First-principles data

We ran vdW-DF on Mo$_{2}$WHfTe$_{8}$ (C2) (remark: doubtful: the cell and its end members may not have kept one structure) and found that its enthalpy of mixing ΔH$_{mix}$ from the Cmm2 end members WMoTe$_{4}$ and HfMoTe$_{4}$ is 23.72 meV/atom.